Simulation summary

With PBEsol, we obtain for ordered Hf0.5Zr0.5O2 in I-4m2 a lowest optical phonon at the zone centre (negative if imaginary) of 127.0 cm⁻¹. With PBEsol, we obtain for L12 Pt3Ag in Pm-3m (-1.6% uniaxial strain along [001]) a lowest optical phonon at the zone centre (negative if imaginary) of 120.2 cm⁻¹. With HSE06, we obtain for strontium dioxide (SrO2) in Immm a lowest optical phonon at the zone centre (negative if imaginary) of 185.2 cm⁻¹. Calculations on TaNbSi2C4 in P3m1 (-2.4% [11-20] uniaxial strain) with HSEsol yield a lowest optical phonon at the zone centre (negative if imaginary) of 79.18 cm⁻¹. Calculations on Bi2MgO6 in P-31m with r2SCAN+D3(BJ)-ATM yield a lowest optical phonon at the zone centre (negative if imaginary) of 46.67 cm⁻¹. With PBEsol, we obtain for Zn2HgCdTe4 in Cm (+2% [100] uniaxial strain) a lowest optical phonon at the zone centre (negative if imaginary) of 25.90 cm⁻¹. With PBEsol, we obtain for ZnAuHfSc in P4mm a lowest optical phonon at the zone centre (negative if imaginary) of 87.27 cm⁻¹. Calculations on gallium orthovanadate (GaVO4) in I-4 (P = 6 GPa) with PBEsol yield a lowest optical phonon at the zone centre (negative if imaginary) of 148.6 cm⁻¹.